Calculated properties

| formula | symmetry | case | method | remark | result | measured |
|---|---|---|---|---|---|---|
| Mg6Pd2Zn | P-3m1 | (11-20) surface, 4.6 Å film | rev-vdW-DF2 | - | work function 3.4 eV | - |
| CuIn6Sb2 | P-62m | (10-10) surface, 13.6 Å film | DFT-r2SCAN | - | density of states within about 0.2 eV of the Fermi level 0.451 states/eV per atom | - |
| AlB4N5 | I-4, no. 82 | Pb_Al center, 1 out of 4 | DFT-r2SCAN | - | calculated widest gap near the Fermi level 3.362 eV; calculated gap between filled and empty levels 0.801 eV | - |
| Ru2B3 | P6_3/mmc, no. 194 | Ga_B center (6-fold site), 1 out of 24 | DFT-r2SCAN | - | substitution energy 2.1 eV | - |
| Sc2BiSe | R-3m, no. 166 | - | PET-MAD-S 1.6 (machine-learned potential) | - | elastic constant C44 54.35 GPa; Poisson's ratio (Hill average) 0.247; longitudinal speed of sound in a polycrystal 4.136 km/s; transverse speed of sound in a polycrystal 2.398 km/s; elastic Debye temperature 276.7 K | - |
| La2Pd6SnGe | C2/m, no. 12 | - | DFT-PBEsol | - | mean distance from Ge to its 6 nearest neighbours 2.485 Å; mean distance from Sn to its 6 nearest neighbours 2.645 Å | - |
| CdZn4Se2Te3(11-20) slab | R3m, no. 160 | film thickness 8.4 Å | DFT-HSE06 | - | calculated band gap 2.5 eV | - |
| Sc2RhZn(110) slab | P4/mmm, no. 123 | film thickness 6.8 Å | DFT-PBEsol | - | density of states within about 0.2 eV of the Fermi level 0.931 states/eV per atom | - |
| Rb2TiBr4I2 | C2/m, no. 12 | - | DFT-PBEsol | without LO-TO splitting | highest zone-center phonon frequency 259 cm-1 | - |
| GdPd2Si2 | Fmmm, no. 69 | - | DFT-PBEsol | - | lattice constant a 5.813 Å; lattice constant b 5.824 Å; lattice constant c 9.921 Å; density 8.429 g/cm³; mean distance to the nearest neighbour 2.534 Å; mean distance from Si to its 5 nearest neighbours 2.419 Å | - |
| AgAlSnSe4 | I-4, no. 82 | - | DFT (LDA) | - | calculated widest gap near the Fermi level 1.051 eV; calculated gap between filled and empty levels 1.051 eV | AgAlSnSe4 (tetragonal): band gap 1.85 eV |
| Al2AsSb | Fdd2, no. 43 | - | DFT-HSE06 | - | hole mass (harmonic mean over directions) 0.279 m_e | - |